{"formula": "silicon (100) (clean p(2×2) asymmetric-dimer starting surface, HCl uptake 5.1 nm⁻²)", "case": "recoil ejection of H from the surface, T = 0 K, cell area A = 1.18 nm², outward recoil ⊥ surface, H bound to 1 surface Si, height −0.81 Å relative to the topmost atom", "xc": "r2SCAN", "remark": "this method missed its lab check on differences between elements' cohesive energies", "unrelaxed binding energy of H (cost of removal as a neutral atom, all atoms fixed) [eV]": 3.60}
{"formula": "amorphous HfO2 with 6.7 OH per nm², then modified (OH replaced by Cl: 5.0 per nm²)", "case": "recoil ejection of Cl from the surface, kick along the outward normal to the Cl atom, which has 3 Cl-Hf bonds to the surface and lies 2.01 Å below the highest atom, 1.19 nm² cell at 0 K", "xc": "RPBE on r²SCAN geometries", "remark": "not checked against measurements; a learned potential made the glass", "unrelaxed binding energy of Cl (cost of removal as a neutral atom, all atoms fixed) [eV]": 4.98}